Calculated properties

With r²SCAN+SOC, we obtain for chalcopyrite ZnSnSb₂ (+1.5% uniaxial strain along [100]) a strain energy of 1.040 meV per atom and a uniaxial stress (tension positive) of 0.722 GPa.
With SevenNet-0 (machine-learned potential), we obtain for double perovskite LiLa₂NbO₆ (+2.4% biaxial strain in the (001) plane, other dimensions held) a strain energy of 9.933 meV per atom and a mean biaxial stress (tension positive) of 4.665 GPa.
Calculations on orthorhombic ordered In₀.₅Ga₀.₂₅Al₀.₂₅Sb (space group Amm2) (+0.5% biaxial strain in the (001) plane) with DFT-PBEsol yield a strain energy of 0.321 meV per atom and a mean biaxial stress (tension positive) of 0.335 GPa.
Calculations on hexagonal Ba₂SrI₆ (space group P6̄2m) (-1.6% uniaxial strain along [11-20]) with PET-OMat-S (machine-learned potential) yield a strain energy of 0.684 meV per atom and a uniaxial stress (tension positive) of -0.342 GPa.